DFT results

We ran GGA-PBEsol on hexagonal B2 C2 Li1 Sc1 (space group P-6m2) and found that its ρel-ph (T = 300 K, lowest-resistivity direction) is 8.49 μΩ·cm, its ratio of the resistivity along the least conductive direction to that along the most conductive is 2.05, its phonon-limited electrical resistivity at 77 K from the Ziman formula is 0.20 μΩ·cm, its relative temperature coefficient of the electron-phonon resistivity, d(ln ρ)/dT, at 300 K is 0.58 % per K, its Drude relaxation time at 300 K is 24.2 fs and its plasma frequency (PBEsol) is 4.45 eV.
We ran an independent-particle absorption spectrum (r2SCAN, shifted to HSE06's gap) on orthorhombic Ba1 Cu1 In1 Se3 (space group Cmcm) (gap: HSE06, wavelength: 589, thickness: 500) and found that its theoretical absorption onset relative to the band gap is 0.10 eV, its n(589 nm) is 3.19 and its birefringence (λ = 589 nm) is 0.618.
When trigonal Ca1 Mn2 N2 (space group P-3m1) is calculated with r²SCAN, the site magnetic moment (max.) is 3.45 Bohr magnetons and the saturation magnetization is 0.00 T.
We ran GGA-PBEsol on hexagonal B2 Sn1 Zr2 (space group P-6m2) and found that its magnetic moment is 0.00 μB per atom.
When cubic F6 Hf1 Tl2 (space group Fm-3m) is calculated with r²SCAN, the volume is 18.6 Å^3/atom.
When Li3CuCl4 (space group I4/mmm) is calculated with HSE, the theoretical E_gap is 3.39 eV.
We ran HSE06+D3 on Cd(NH3)2Br2 (space group Cmm2) and found that its theoretical smallest valence-to-conduction band separation at the same k-point is 4.63 eV, its volumetric mass density is 3.51 g/cc and its energy above the lowest-energy combination of other phases is -44 meV/atom.
We ran r2SCAN+rVV10 on tetragonal Pd1 Pr1 Sb2 (space group P4/nmm) (remark: 4f moments left out) and found that its magnetic moment is 0.00 μB per atom.
When Li3B2 (space group R-3m) is calculated with r2SCAN with the coupling to phonons, the r2SCAN Sommerfeld coefficient is 4.05 mJ/(mol K²).
When orthorhombic P1 Sr1 (space group Immm) (gap: own, wavelength: 589, thickness: 500) is calculated with r2SCAN with independent particles and r2SCAN's gap, at long wavelengths, the zero-frequency IPA refractive index n(0) is 2.65 and the Δn(ω→0) in the IPA is 0.382.
When cubic Ca4 Cu1 H12 Rh3 (space group Im-3m) is calculated with r²SCAN, the E_form is -0.60 eV atom⁻¹.
When Hf3W2NiSi3 (space group Amm2) is calculated with r2SCAN with spin-orbit coupling, the Fermi-surface-averaged spin splitting in r²SCAN is 113 meV.
When tetragonal C2 N4 Th1 (space group P4/mmm) is calculated with r²SCAN (remark: without LO-TO splitting), the ω_max(Γ) is 2088 1/cm.
When orthorhombic Ca3 Pt1 (space group Cmcm) is calculated with r²SCAN, the volumetric mass density is 4.26 g/cc, the energy above the lowest-energy combination of other phases is 11 meV/atom, the cohesive energy is 3.62 eV atom⁻¹ and the electronic DOS g(EF) is 0.46 per eV per atom.
We ran r²SCAN on hexagonal Mg1 Na1 P1 (space group P-62m) and found that its volume is 19.8 Å^3/atom.
When Hf2Zr3S3 (space group P-6m2) is calculated with r²SCAN, the magnetic moment is 0.00 μB per atom.